First-principles data

the polar Pca2₁ phase of Hf0.5Zr0.5O2 with 6.25 cat.% La and 3.12 cat.% W (fully relaxed, single Zr15Hf14La2WO64 SQS) was studied in r2SCAN+rVV10 (remark: not checked against measurements), where its isotropic aggregate bulk modulus, (K_V + K_R)/2 equals 199 GPa and its G_H equals 102 GPa.

the polar Pca2₁ phase of Hf0.5Zr0.5O2 with 6.25 cat.% Mg and 6.25 cat.% W (fully relaxed, single Hf14Zr14Mg2W2O64 SQS) was studied in r2SCAN+rVV10 (remark: not checked against measurements), where its isotropic aggregate bulk modulus, (K_V + K_R)/2 equals 199 GPa and its G_H equals 106 GPa.

Na-doped polar orthorhombic ZrO2 (Pca2₁) with Na on 6.25% of cation sites and charge-compensating vacancies on 4.69% of O sites (fully relaxed, single Zr30Na2O61 SQS) was studied in HSE06 hybrid DFT (remark: not checked against measurements), where its isotropic aggregate bulk modulus, (K_V + K_R)/2 equals 187 GPa and its G_H equals 88 GPa.

Hf0.5Zr0.5O2 (polar orthorhombic, No. 29) doped with Sc on 6.25% of cation sites and Cl on 3.12% of anion sites (fully relaxed, single Hf15Zr15Sc2O62Cl2 SQS) was studied in DFT-LDA (remark: not checked against measurements), where its isotropic aggregate bulk modulus, (K_V + K_R)/2 equals 216 GPa and its G_H equals 108 GPa.

Within r2SCAN meta-GGA, polar orthorhombic (Pca21) HfO2 with La on 12.5% of the cation sites and Mo on 6.25% of the cation sites (stress-free, one quasi-random Hf26La4Mo2O64 cell) (remark: not checked against measurements; uncertain, as one strain is very soft) is found to have an isotropic aggregate bulk modulus, (K_V + K_R)/2 of 157 GPa and a G_H of 80 GPa.

Tb-doped polar orthorhombic Hf0.5Zr0.5O2 (Pca2₁) with Tb on 18.8% of cation sites and charge-compensating vacancies on 4.69% of O sites (fully relaxed, single Hf13Zr13Tb6O61 SQS) was studied in r2SCAN meta-GGA (remark: not checked against measurements; the polar phase is strongly distorted; a more distorted form of the stress-free polar phase is lower), where its isotropic aggregate bulk modulus, (K_V + K_R)/2 equals 195 GPa and its G_H equals 81 GPa.

ZrO2:Y,V (6.25 and 6.25 cat%, respectively) in the monoclinic P21/c phase (fully relaxed, single Zr28Y2V2O64 SQS) was studied in r2SCAN+rVV10 (remark: not checked against measurements), where its isotropic aggregate bulk modulus, (K_V + K_R)/2 equals 175 GPa and its G_H equals 77 GPa.

Within r2SCAN+rVV10, holmium-doped Hf0.5Zr0.5O2, monoclinic P21/c polymorph, 12.5% cation-site substitution, 3.12% of O sites vacant as compensation (fully relaxed, single Hf14Zr14Ho4O62 SQS) (remark: not checked against measurements) is found to have an isotropic aggregate bulk modulus, (K_V + K_R)/2 of 185 GPa and a G_H of 89 GPa.